First-principles data

hexagonal Ni2SbTe2 (P63/mmc)
functional: r2SCAN+rVV10
ρ: 7.88 g/cm^3
signed distance to the hull of all other phases (positive above): -29 meV atom⁻¹
atomisation energy per atom: 3.81 eV per atom
density of states at the Fermi level: 0.43 per eV per atom

VFeP (F-43m)
functional: DFT-r2SCAN
ρ: 6.13 g/cm^3
signed distance to the hull of all other phases (positive above): 64 meV atom⁻¹
atomisation energy per atom: 4.88 eV per atom

cubic VMo2Re (Fm-3m)
functional: DFT-r2SCAN
ρ: 12.04 g/cm^3
signed distance to the hull of all other phases (positive above): 58 meV atom⁻¹
atomisation energy per atom: 6.03 eV per atom
density of states at the Fermi level: 0.60 per eV per atom

fluorite-type LaH2 (Fm-3m)
functional: DFT-r2SCAN
ρ: 5.15 g/cm^3
signed distance to the hull of all other phases (positive above): -17 meV atom⁻¹
atomisation energy per atom: 3.61 eV per atom
density of states at the Fermi level: 0.31 per eV per atom
experiment: density = 5.14 g/cm³ (fcc)

trigonal Ba2Cd3P (P-3m1)
functional: DFT-r2SCAN
ρ: 5.20 g/cm^3
atomisation energy per atom: 2.40 eV per atom
density of states at the Fermi level: 0.297 per eV per atom

tetragonal YThH4 (P4/mmm)
functional: DFT-r2SCAN
ρ: 7.07 g/cm^3
signed distance to the hull of all other phases (positive above): -2 meV atom⁻¹
atomisation energy per atom: 3.93 eV per atom
density of states at the Fermi level: 0.22 per eV per atom

rhombohedral Rb2Sr(CO3)2 (R-3m)
functional: DFT-r2SCAN
ρ: 3.61 g/cm^3
signed distance to the hull of all other phases (positive above): 5 meV atom⁻¹
atomisation energy per atom: 5.38 eV per atom

monoclinic BaCo2O4 (P21/m)
functional: r2SCAN+U
ρ: 6.14 g/cm^3

LaAgSe2 (P-421m)
functional: DFT-r2SCAN
ρ: 6.00 g/cm^3
signed distance to the hull of all other phases (positive above): 31 meV atom⁻¹
atomisation energy per atom: 4.47 eV per atom

rhombohedral KH3F4 (R3)
functional: DFT-r2SCAN
ρ: 1.60 g/cm^3

cubic Ca3PbSe (Pm-3m)
functional: r2SCAN+rVV10
ρ: 4.18 g/cm^3
atomisation energy per atom: 3.59 eV per atom

trigonal CaY2GeCl4 (P-3m1)
functional: DFT-r2SCAN
ρ: 3.21 g/cm^3
signed distance to the hull of all other phases (positive above): 8 meV atom⁻¹
atomisation energy per atom: 4.65 eV per atom

tetragonal NH4InBr2 (P-4m2)
functional: r2SCAN+rVV10
ρ: 3.92 g/cm^3
signed distance to the hull of all other phases (positive above): 14 meV atom⁻¹
atomisation energy per atom: 3.09 eV per atom

tetragonal Ca2YbAl2H2 (I4/mmm)
functional: DFT-PBE
ρ: 3.65 g/cm^3
signed distance to the hull of all other phases (positive above): 56 meV atom⁻¹
atomisation energy per atom: 2.78 eV per atom
density of states at the Fermi level: 0.52 per eV per atom

BaPo (Fm-3m)
functional: r2SCAN+rVV10
ρ: 6.30 g/cm^3
signed distance to the hull of all other phases (positive above): -278 meV atom⁻¹
atomisation energy per atom: 4.20 eV per atom
experiment: density = 6.3 g/cm³ (halite type)

SrZnOTe (R3m)
functional: DFT (LDA)
ρ: 5.62 g/cm^3

orthorhombic BaNiO2 (Cmcm)
functional: r2SCAN+rVV10
ρ: 6.14 g/cm^3
signed distance to the hull of all other phases (positive above): -68 meV atom⁻¹
atomisation energy per atom: 5.32 eV per atom

hexagonal Rb6ZnS4 (P63mc)
functional: r2SCAN+rVV10
ρ: 3.36 g/cm^3
signed distance to the hull of all other phases (positive above): -14 meV atom⁻¹
atomisation energy per atom: 2.98 eV per atom

orthorhombic CsGaOI2 (Pbcm)
functional: DFT-r2SCAN
ρ: 4.42 g/cm^3
signed distance to the hull of all other phases (positive above): 124 meV atom⁻¹
atomisation energy per atom: 3.25 eV per atom

orthorhombic Sc2HfSe3S (Amm2)
functional: r2SCAN+rVV10
ρ: 5.91 g/cm^3
signed distance to the hull of all other phases (positive above): 59 meV atom⁻¹
atomisation energy per atom: 5.61 eV per atom
density of states at the Fermi level: 0.42 per eV per atom

orthorhombic SrCa3Sb2O (Imm2)
functional: DFT-r2SCAN
ρ: 4.07 g/cm^3
signed distance to the hull of all other phases (positive above): 92 meV atom⁻¹
atomisation energy per atom: 4.07 eV per atom

rhombohedral PtIn2I6 (R-3)
functional: r2SCAN+rVV10
ρ: 6.07 g/cm^3
atomisation energy per atom: 2.57 eV per atom

hexagonal Sc3Be2Si2As (P-6m2)
functional: r2SCAN+rVV10
ρ: 3.57 g/cm^3
signed distance to the hull of all other phases (positive above): 86 meV atom⁻¹
atomisation energy per atom: 4.94 eV per atom
density of states at the Fermi level: 0.39 per eV per atom

cubic Ag2O (Pn-3m)
functional: DFT-r2SCAN
ρ: 7.15 g/cm^3
signed distance to the hull of all other phases (positive above): -10 meV atom⁻¹
atomisation energy per atom: 3.01 eV per atom
experiment: density = 7.143 g/cm³, cohesive energy = 2.9219 eV per atom (cubic, 0 K)

monoclinic Zn2PoO3Cl2 (P21/m)
functional: r2SCAN+rVV10
ρ: 5.61 g/cm^3
signed distance to the hull of all other phases (positive above): 32 meV atom⁻¹
atomisation energy per atom: 3.48 eV per atom

Cs2AlBS4 (C2)
functional: r2SCAN+rVV10
ρ: 3.20 g/cm^3
signed distance to the hull of all other phases (positive above): 40 meV atom⁻¹
atomisation energy per atom: 4.25 eV per atom

Cs6InPb8 (R-3)
functional: r2SCAN+rVV10
ρ: 6.03 g/cm^3
signed distance to the hull of all other phases (positive above): 63 meV atom⁻¹
atomisation energy per atom: 2.44 eV per atom
density of states at the Fermi level: 0.48 per eV per atom

orthorhombic CaCu2SnSe4 (I222)
functional: DFT-r2SCAN
ρ: 5.06 g/cm^3
atomisation energy per atom: 3.62 eV per atom

LiLa2N4(N3) (P-1)
functional: DFT-PBE
ρ: 4.11 g/cm^3
signed distance to the hull of all other phases (positive above): 155 meV atom⁻¹
atomisation energy per atom: 5.11 eV per atom
density of states at the Fermi level: 0.25 per eV per atom

hexagonal Hf2InS (P-6m2)
functional: DFT-r2SCAN
ρ: 10.59 g/cm^3
signed distance to the hull of all other phases (positive above): 56 meV atom⁻¹
atomisation energy per atom: 5.45 eV per atom
density of states at the Fermi level: 0.40 per eV per atom

gamma-indium sulphide
functional: r2SCAN+rVV10
ρ: 4.78 g/cm^3
signed distance to the hull of all other phases (positive above): 35 meV atom⁻¹
atomisation energy per atom: 3.64 eV per atom
experiment: density = 4.8 g/cm³ (γ, layered, stabilised with Sb); In2S3 (I41/amd): cohesive energy = 3.45 eV per atom (heats of formation)

tetragonal Cs2(N3)Cl (P4/mmm)
functional: DFT-r2SCAN
ρ: 3.50 g/cm^3
signed distance to the hull of all other phases (positive above): 11 meV atom⁻¹
atomisation energy per atom: 3.70 eV per atom